Simulation summary

Q: What does r²SCAN+rVV10 give for free-standing wz-GaN(10-10) (bulk space group P6_3mc, thickness of 6 cation layers) ((2×1) surface cell of 33 Å², 3 HF adsorbed per side) (remark: not checked against measurements)?
A: The longitudinal surface stress along the 6.37 Å edge of the surface cell (negative if compressive) is -0.65 N/m, the surface stress perpendicular to the 6.37 Å cell edge (tensile positive) is -0.77 N/m and the magnitude of the surface shear stress along the 6.37 Å cell edge is 0.09 N/m.